Within RPBE, grain boundary diffusion of In along the Σ5 (210)[001] symmetric tilt grain boundary in fcc Cu (remark: the same calculation in r2SCAN missed its lab check) is found to have a ΔE for moving the solute from its most stable bulk Cu site to the segregation site (negative = downhill) of -0.80 eV.